First-principles data

Calculations on triclinic Mg5HgS2Se2Te2 (No. 1) with HSE yield a cell volume per atom of 27.7 A^3/atom.
With r²SCAN, we obtain for monoclinic lead(II) metavanadate (No. 12) a cell volume per atom of 15.3 A^3/atom.
Calculations on BeCd2Zn2Te5 (R3m) with r²SCAN yield a cell volume per atom of 30.0 A^3/atom.
Calculations on InAl3P2As2 (R3m) (at 2 GPa) with GGA-PBEsol yield a cell volume per atom of 22.2 A^3/atom.
With HSEsol, we obtain for Mg4ZnCd3Hg4 (P-43m) a cell volume per atom of 23.1 A^3/atom.
With GGA-PBEsol, we obtain for orthorhombic ordered Sn0.2Si0.8 (No. 74) a cell volume per atom of 22.4 A^3/atom.
Calculations on orthorhombic MoCuNi2 (No. 25) with MACE-MPA-0 (machine-learned potential) yield a cell volume per atom of 12.4 A^3/atom.
Calculations on hexagonal dicobalt germanide (No. 194) with SevenNet-l3i5 (machine-learned potential) yield a cell volume per atom of 11.6 A^3/atom.
Calculations on hexagonal Ba3NP (No. 194) with PET-OMAD-S+D3(BJ) (machine-learned potential) yield a cell volume per atom of 27.1 A^3/atom.
Calculations on tetragonal CoNiCu2 (No. 119) with r²SCAN yield a cell volume per atom of 11.2 A^3/atom.
Calculations on VRuPtAu (Pmmm) (+3% biaxial strain in the (100) plane) with SOGGA yield a cell volume per atom of 14.7 A^3/atom.
With GGA-PBEsol, we obtain for Cu2Ag (Cmcm) a cell volume per atom of 13.2 A^3/atom.
Calculations on ZnTl2Se4 (I-42m) with LDA yield a cell volume per atom of 26.8 A^3/atom.
With SevenNet-0 (machine-learned potential), we obtain for LaYV2O8 (I-4) (-1% biaxial strain in the (100) plane) a cell volume per atom of 12.9 A^3/atom.
With GGA-PBEsol, we obtain for BaWP3 (C2/m) a cell volume per atom of 24.6 A^3/atom.
With HSE, we obtain for K2NiF4-type rubidium tetrafluorozincate (No. 139) a cell volume per atom of 17.2 A^3/atom.